DFT results

HISS gives near-interface oxygen vacancy in a-ZrO2/a-Al2O3 (0.6 Å into the amorphous ZrO2 from interface 1, total charge 0, reaction: the O vacancy + H2 → 2 H on its cations) (remark: one path at one site in one model; the H2 is bound to the site; an end point may not be fully relaxed; more than one step, with one saddle converged; not checked against measurements) an energy of the transition state relative to the neutral site alone and H2 in the gas of 0.56 eV.
RPBE gives V_O defect in the interface region of Al2SiO5 on GaN(0001) (1.1 Å into the amorphous Al2SiO5 from interface 2, the N face, (000-1), of GaN against Al2SiO5, total charge 0, reaction: among the atoms of the O vacancy + H2, a step that breaks Al-Si and H-H and forms Al-H, Al-H, Al-H, O-Si and Si-H) (remark: one path at one site in one model; a more direct path may be much lower; not checked against measurements) an energy of the transition state relative to the neutral site alone and H2 in the gas of 2.22 eV.
r²SCAN+rVV10 gives an O vacancy near the interface of monoclinic HfO2(001) on amorphous SiO2 (0.8 Å into the monoclinic HfO2 from interface 2, total charge 0, reaction: among the atoms of the O vacancy + H2, a step that forms Hf-H) (remark: one path at one site in one model; a more direct path may be much lower; a doubtful saddle; no saddle lies above both ends; not checked against measurements) an energy of the transition state relative to the neutral site alone and H2 in the gas of -0.54 eV.